Simulation summary

Compound & Symmetry & System & Method & Result \\
\hline
rhombohedral Hf6 In1 N1 & R$\bar{3}$ & - & DFT (r2SCAN) & elastic constant (C11) 212 GPa; elastic constant (C12) 88.1 GPa; elastic constant (C13) 84.3 GPa; elastic constant (C33) 245 GPa; elastic constant (C44) 59.9 GPa; elastic constant (C14) 9.6 GPa \\
Mg3Zr2Ga3 & Pmmm & - & DFT (r2SCAN) & electrons per atom (filled shells, Zr 4d) 3.6; band centre from the Fermi level (filled shells, Zr 4d) -1.82 eV; electrons per atom (filled shells, Ga 4s) 1.3; band centre from the Fermi level (filled shells, Ga 4s) -6.55 eV; electrons per atom (filled shells, Ga 4p) 2.6; band centre from the Fermi level (filled shells, Ga 4p) -2.72 eV \\
trigonal Cs1 Rb1 Sb2 Zn2 & P$\bar{3}$m1 & - & r2SCAN+rVV10 & electron mass (in the ab plane) 0.35 m_e; electron mass (along c) 0.58 m_e \\
monoclinic Ac2 Rb2 S6 Zr1 & C2/m & - & r2SCAN+rVV10 & calculated band gap 2.6 eV \\
orthorhombic Sc2 Y1 & Cmcm & - & DFT (r2SCAN) & mean Bader charge (Sc) -0.03 e \\
CsRb2HTe & P4/mmm & - & hybrid DFT (HSE06) & calculated least direct gap 3.27 eV; calculated band gap with spin-orbit coupling 2.84 eV; calculated least direct gap with spin-orbit coupling 3.01 eV \\
rhombohedral Fr2 O12 Po3 Ta1 & R$\bar{3}$m & - & DFT (r2SCAN) & wavelength (dip in reflectance) 600 nm; reflectance (dip in reflectance) 14 % \\
tetragonal Au1 Bi4 Pd3 Sr2 & P$\bar{4}$m2 & - & r2SCAN+rVV10 & states at Fermi level with spin-orbit coupling 0.39 per eV per atom \\
Ca2Ir5B4 & Fmmm & - & DFT (r2SCAN) & quadrupole coupling size (B) 0.929 MHz; highest NQR line (B) 0.506 MHz \\
rhombohedral Au1 Ga1 In2 & R3m & - & DFT (r2SCAN) & mean Bader basin volume (Au) 26.4 Å³; mean Bader basin volume (In) 22.3 Å³; mean Bader basin volume (Ga) 22.6 Å³ \\
TiNi10B3 & Fm-3m & - & DFT (r2SCAN) & interband ε2 (3 eV) 15; interband ε2 (5 eV) 7.0 \\
orthorhombic Sc3 Zn8 & Immm & - & DFT (r2SCAN) & colour CIELAB (L*) 74; colour CIELAB (a*) 7; colour CIELAB (b*) -1; colour CIELAB (C*) 7 \\
triclinic Fe7 H4 O24 P6 & P$\bar{1}$ & - & r2SCAN+U & elastic constant (C45) 2.9 GPa; elastic constant (C46) -1.1 GPa; elastic constant (C56) -5.8 GPa \\
tetragonal Cu1 Ni1 Ti1 & I4mm & - & DFT (r2SCAN) & mean Bader charge (Ti) 1.41 e; mean Bader charge (Ni) -0.81 e; mean Bader charge (Cu) -0.60 e \\
orthorhombic In2 Sc3 Zn3 & Cmcm & - & DFT (r2SCAN) & calculated band gap 0.0 eV \\
hexagonal As3 Ca2 Pd6 & P$\bar{6}$2m & - & DFT (r2SCAN) & mean interband ε2 from 800 to 2500 nm 31 \\
hexagonal Co1 Ga1 S7 Sm3 & P6$_3$ & - & DFT (r2SCAN) & distance to the next valence band of its spin 0.01 eV \\
triclinic In1 O1 Y3 & P1 & - & r2SCAN+rVV10 & electrons per atom (filled shells, O 2p) 4.8; band centre from the Fermi level (filled shells, O 2p) -5.84 eV \\
CsNpO2(CO3) & P63/mmc & - & DFT (r2SCAN) & nearest neighbours (C–O) 1.28 Å; nearest neighbours (Np–O) 1.82 Å; nearest neighbours (Cs–O) 3.20 Å \\
tetragonal Al1 Zn4 & I4/m & - & DFT (r2SCAN) & electrons per atom (filled shells, Zn 3d) 10; band centre from the Fermi level (filled shells, Zn 3d) -7.90 eV; electrons per atom (filled shells, Al 3p) 3.4; band centre from the Fermi level (filled shells, Al 3p) -4.24 eV \\
tetragonal N5 Tb1 Y4 & I4/mmm & - & DFT (r2SCAN) & nearest neighbours (Y–N) 2.44 Å; nearest neighbours (Tb–N) 2.45 Å \\
cubic Cr1 Dy4 Ga12 & Im$\bar{3}$m & - & DFT (r2SCAN) & mean Bader charge (Dy) 1.44 e; mean Bader charge (Cr) 0.46 e; mean Bader charge (Ga) -0.52 e \\
monoclinic O5 S1 Zr1 & C2/c & - & DFT (r2SCAN) & bulk modulus 58 GPa \\
orthorhombic C$_5$H$_4$BrNO$_3$ & Pna2$_1$ & - & r2SCAN+rVV10 & hole mass (along c) 13 m_e; hole mass (along a) 14 m_e; hole mass (along b) 30 m_e \\
monoclinic Cr1 Cu1 O6 Pt1 & C2/c & - & r2SCAN+U & volume 10 Å³ per atom \\
monoclinic Te6 V1 Zr2 & C2/m & - & r2SCAN+rVV10 & formation energy -0.8 eV per atom \\
PdPt3Sb8 & R-3 & - & DFT (r2SCAN) & unscreened plasma energy of free electrons 1.65 eV; lowest plasmon 16.88 eV; sunlight absorbed by an opaque piece 44 %; daylight through a 10 nm film 12 %; width of hyperbolic range 0.00 eV; mean interband ε2 from 800 to 2500 nm 20 \\
monoclinic Pa1 Se6 Tl2 U2 & C2/m & - & r2SCAN+rVV10 & mean Bader basin volume (Tl) 32.5 Å³; mean Bader basin volume (Pa) 21.7 Å³; mean Bader basin volume (U) 22.4 Å³; mean Bader basin volume (Se) 35.6 Å³ \\
orthorhombic In1 La2 Zn3 & Fmmm & - & DFT (r2SCAN) & field gradient Vzz (In) 6.56 ×10²¹ V/m²; field gradient's asymmetry (In) 0.19; quadrupole coupling size (In) 122 MHz; highest NQR line (In) 20.3 MHz \\
tetragonal Hf10 Ni1 Sb4 Sn1 & I422 & - & DFT (r2SCAN) & states at the Fermi level per eV per atom of its element (Hf 5d) 0.76; states at the Fermi level per eV per atom of its element (Ni 3d) 0.85; states at the Fermi level per eV per atom of its element (Sn 5s) 0.015; states at the Fermi level per eV per atom of its element (Sn 5p) 0.16; states at the Fermi level per eV per atom of its element (Sb 5s) 0.009; states at the Fermi level per eV per atom of its element (Sb 5p) 0.067 \\
tetragonal Ag2 Au1 Sr5 & I4/mcm & - & DFT (r2SCAN) & daylight through a 10 nm film 49 %; width of hyperbolic range 0.00 eV; mean interband ε2 from 800 to 2500 nm 35 \\
tetragonal In1 Sn2 Zn1 & P4/mmm & Sn-119 Mossbauer data & DFT (r2SCAN) & isomer shift against CaSnO3 or SnO2 (Sn) 2.79 mm/s; quadrupole splitting (Sn) 0.18 mm/s; field gradient Vzz (Sn) -2.13 ×10²¹ V/m²; field gradient's asymmetry (Sn) 0.00 \\